Compound & System & Theory & Greatest force pulling the N back [eV/Å] & Rise of the N at the greatest force [Å] & Angle of its flight from the normal (as the N comes clear) [degrees] & Kinetic energy of its lateral motion (as the N comes clear) [eV] & Kinetic energy of the slab (as the N comes clear) [eV] & Largest displacement in the slab (as the N comes clear) [Å] \\
\hline
initially bare Mo(110), then modified (added N: 1.2 per nm²) & recoil ejection of N from the surface, kick along the outward normal to the N atom, which has 4 N-Mo bonds to the surface and is outermost, 0.84 nm² cell at 0 K, one trajectory after a recoil of 6.955 eV & r2SCAN molecular dynamics & 5.89 & 0.80 & 0 & 0.00 & 0.11 & 0.16 \\